Computed values

Ti3Cu2In3 (P-62m), +0.8% biaxial strain in the (0001) plane by PBEsol => DOS within ~0.2 eV of E_F 0.886 states/eV per atom, highest spin magnetic moment among all atomic sites 0.000 μ_B, strain-induced change in total energy 1.000 meV per atom, mean in-plane stress σ_∥ (positive = tensile) 1.294 GPa